Simulation summary

copper vanadium selenide (Cu₃VSe₄) (Pmn2₁, No. 31)
functional: DFT-r2SCAN
static dielectric constant: 11.5

HoAl3SiC4 (P3m1)
functional: DFT-r2SCAN
formation energy: -0.34 eV per atom

ZrAu₂Zn (Fm-3m, No. 225)
functional: DFT-PBE
formation energy: -0.49 eV per atom

Ca₃SbH(BH₄)₂ (P2₁, No. 4)
functional: DFT-PBEsol
density: 2.47 g/cm³

Au2BrCl (P42cm), temperature: 300, doping: 19
functional: a constant relaxation time in r²SCAN
Seebeck coefficient with 10¹⁹ electrons per cm³ at 300 K from the bands alone: -291 μV/K
Seebeck coefficient with 10¹⁹ holes per cm³ at 300 K from the bands alone: 436 μV/K

magnesium hydroxide fluoride (Mg(OH)F) (Pnma, No. 62)
functional: r²SCAN+rVV10
computed band gap: 5.72 eV

Na₂NiRuAs₂ (Ibam, No. 72)
functional: DFT-r2SCAN
magnetic moment: 0.00 μB per atom

ScAl7 (Fm-3m)
functional: anisotropic Eliashberg theory in PBEsol
superconducting temperature by anisotropic Eliashberg theory: 2.7 K